aqueous Ga(OH)<sub>2</sub>(H<sub>2</sub>O)-AsH<sub>2</sub> + H<sub>3</sub>PO<sub>4</sub> reaction (Ga–As cleavage, GaAs cluster model), 3 added explicit waters, c(etchant) = 1 mol/L, via initial addition of the new group to the metal / ωB97M-V/SMD//B3LYP-D4 (remark: this method missed its lab check; includes the metal's uptake of water; the metal may hold too few waters) / ΔE<sub>el</sub> of INT2 vs. separated reactants (scissile bond intact, new non-aqua ligand on the metal) -77.4 kJ mol⁻¹